First-principles data

Ra4TeSeF4 (space group Cmmm, no. 65) / PET-MAD-S 1.6 (machine-learned potential) / transverse sound velocity v_t of the polycrystalline aggregate 0.983 km/s / θ_D from elastic constants 107.4 K
Li3PSSe3 (space group Cm) / DFT-PBEsol / transverse sound velocity v_t of the polycrystalline aggregate 1.741 km/s / θ_D from elastic constants 209.7 K
Fe3RuAl8 (space group Immm, no. 71) / DFT-r2SCAN / transverse sound velocity v_t of the polycrystalline aggregate 4.989 km/s / θ_D from elastic constants 700.6 K
Na4SeS (space group P4/mmm) / PET-OMAD-S (machine-learned potential) / transverse sound velocity v_t of the polycrystalline aggregate 2.569 km/s / θ_D from elastic constants 292.4 K
ScSbO4 (space group Cmmm, no. 65) / DFT-r2SCAN / transverse sound velocity v_t of the polycrystalline aggregate 4.324 km/s / θ_D from elastic constants 628.2 K
ordered Mo0.75W0.25N2 (space group P-6m2, no. 187) / DFT-HSE06 / transverse sound velocity v_t of the polycrystalline aggregate 5.285 km/s / θ_D from elastic constants 830.0 K
Gd3Na2InS6 (space group C2/m, no. 12) / DFT-PBEsol / transverse sound velocity v_t of the polycrystalline aggregate 2.321 km/s / θ_D from elastic constants 267.5 K
CoPt2Pd (space group P4/mmm) / DFT-HSE06 / transverse sound velocity v_t of the polycrystalline aggregate 2.181 km/s / θ_D from elastic constants 298.4 K
Ta3NbCo4Ge4 (space group P-43m) / SevenNet-0 (machine-learned potential) / transverse sound velocity v_t of the polycrystalline aggregate 1.614 km/s / θ_D from elastic constants 216.8 K
MgZn3STeSe2 (space group Pmm2) / PET-OMAD-S (machine-learned potential) / transverse sound velocity v_t of the polycrystalline aggregate 2.197 km/s / θ_D from elastic constants 255.1 K
BaRaZrSnO6 (space group F-43m, no. 216) / PET-MAD-S 1.6 (machine-learned potential) / transverse sound velocity v_t of the polycrystalline aggregate 3.530 km/s / θ_D from elastic constants 474.5 K
Y3NiLi2Al3 (space group P-62m, no. 189) / DFT-PBEsol / transverse sound velocity v_t of the polycrystalline aggregate 2.861 km/s / θ_D from elastic constants 350.7 K
GaPS2TeSe (space group P1, no. 1) / DFT-PBEsol / transverse sound velocity v_t of the polycrystalline aggregate 1.833 km/s / θ_D from elastic constants 205.8 K
ordered Sc0.5In0.5N (space group Amm2, no. 38) / DFT-PBEsol / transverse sound velocity v_t of the polycrystalline aggregate 4.273 km/s / θ_D from elastic constants 618.5 K
Y2NiGe (space group Amm2) / DFT-PBEsol / transverse sound velocity v_t of the polycrystalline aggregate 2.548 km/s / θ_D from elastic constants 307.2 K
PdNi2Zn (space group P4/mmm, no. 123) / DFT-PBEsol / transverse sound velocity v_t of the polycrystalline aggregate 2.614 km/s / θ_D from elastic constants 380.8 K
Al3As2Bi (space group Imm2, no. 44) / DFT-PBEsol / transverse sound velocity v_t of the polycrystalline aggregate 2.632 km/s / θ_D from elastic constants 296.2 K
CrB-type titanium monoboride / DFT-PBEsol / transverse sound velocity v_t of the polycrystalline aggregate 6.520 km/s / θ_D from elastic constants 977.1 K; vs experiment: TiB (Pnma): Debye temperature = 662 K (calorimetric, traces of TiB2, low-temperature specific heat)
ordered Ga0.25Al0.75Sb0.75As0.25 (space group Pm, no. 6) / DFT-PBEsol / transverse sound velocity v_t of the polycrystalline aggregate 2.636 km/s / θ_D from elastic constants 289.2 K
HfZr2Nb6Mo3 (space group Cmmm, no. 65) / MACE-MPA-0 (machine-learned potential) / transverse sound velocity v_t of the polycrystalline aggregate 1.818 km/s / θ_D from elastic constants 232.2 K
FeCo2Pt6Ni3 (space group C2/m, no. 12) / SevenNet-0 (machine-learned potential) / transverse sound velocity v_t of the polycrystalline aggregate 2.110 km/s / θ_D from elastic constants 296.9 K
Sr3CeHg4 (space group Im-3m, no. 229) / PET-OMat-S (machine-learned potential) / transverse sound velocity v_t of the polycrystalline aggregate 1.527 km/s / θ_D from elastic constants 160.5 K
Ta2SbAsO10 (space group P-4, no. 81) / DFT-PBEsol / transverse sound velocity v_t of the polycrystalline aggregate 2.800 km/s / θ_D from elastic constants 392.8 K
ordered SrMgSe0.5S1.5 (space group Pmm2, no. 25) / DFT-PBEsol / transverse sound velocity v_t of the polycrystalline aggregate 2.773 km/s / θ_D from elastic constants 321.6 K